SiMe3(OH) adsorbed on fluorinated α-Al2O3(0001), with 15.3 bridging F per nm², coverage 0.73 per nm², intact by rev-vdW-DF2//r2SCAN+rVV10 (remark: not checked against measurements) => adsorption energy (negative if bound) -0.31 eV
Cl2 on the Ge(100)-(2×1):H surface, one H on every dimer atom, coverage 0.78 per nm², intact by rev-vdW-DF2//r2SCAN+rVV10 (remark: not checked against measurements; at best metastable, as a reacted form is lower in r2SCAN+rVV10) => adsorption energy (negative if bound) -0.34 eV